First-principles data

With PBEsol, we obtain for rhombohedral Mg5SSeTe3 [R3m, no. 160] a volume of 29.5 Å³ per atom. With PET-OMat-S (machine-learned potential), we obtain for Cr2GaC MAX phase [P63/mmc] (+3% uniaxial strain along [0001]) a volume of 11.3 Å³ per atom. With r²SCAN, we obtain for VCu8 [I4/mmm] (+3% uniaxial strain along [001]) (remark: not the ground state) a volume of 12.0 Å³ per atom. With r2SCANh, we obtain for monoclinic Pb2HgSTeSe [Cm, no. 8] a volume of 29.0 Å³ per atom. Calculations on triclinic Pb4H6Cl10Si4 [P-1, no. 2] with PET-MAD-S 1.6+D3(BJ) (machine-learned potential) yield a volume of 25.7 Å³ per atom. With MACE-MPA-0+D3(BJ) (machine-learned potential), we obtain for 4H-tin disulfide [P6_3mc, no. 186] (at 8 GPa) a volume of 19.5 Å³ per atom. Calculations on tetragonal Co2Sn3 [P-4c2, no. 116] (under biaxial strain of +1% in the (001) plane) with PBEsol yield a volume of 17.7 Å³ per atom. With r²SCAN, we obtain for cubic PtPdSb4 [Fd-3m, no. 227] a volume of 23.9 Å³ per atom. Calculations on rhombohedral Cu3In2Sn3 [R-3m, no. 166] with WC yield a volume of 20.5 Å³ per atom. With HSEsol, we obtain for tetragonal PtPdLiGa [P4mm, no. 99] a volume of 13.3 Å³ per atom. With PET-OMAD-S (machine-learned potential), we obtain for IrPt [R-3m] a volume of 14.5 Å³ per atom. With MACE-MPA-0 (machine-learned potential), we obtain for NaCl-type cobalt mononitride a volume of 8.2 Å³ per atom. Calculations on Nb6MoCu5 [Immm] with r²SCAN yield a volume of 15.3 Å³ per atom. With r²SCAN, we obtain for tetragonal Hf4MnFe3 [P4/mmm, no. 123] a volume of 15.3 Å³ per atom. Calculations on SnGe3O8 [C2/m] (-2% uniaxial strain along [100]) with r²SCAN yield a volume of 9.9 Å³ per atom. With HSE06, we obtain for rhombohedral WNbV2C3 [R3m, no. 160] a volume of 10.6 Å³ per atom.